Calculated properties

| Formula | Theory | VBO (SnF₄ − Ca₃WO₆) [eV] | CBO (SnF₄ − Ca₃WO₆) [eV] |
|---|---|---|---|
| tetragonal SnF₄ (001)/monoclinic Ca₃WO₆ (001) heterointerface | r²SCAN+rVV10 with HSE06 band edges | -4.44 | -3.52 |